[r2SCAN] Hg₂Rb₂Cs₂PAs (Pm, monoclinic): average Hg-site bond length (2 nearest neighbors) = 2.594 Å
[r2SCAN] Bi₂Hg₃KRb₂ (R-3m, rhombohedral) (remark: doubtful: a label or description may not fit the structure that was computed): average Hg-site bond length (2 nearest neighbors) = 3.178 Å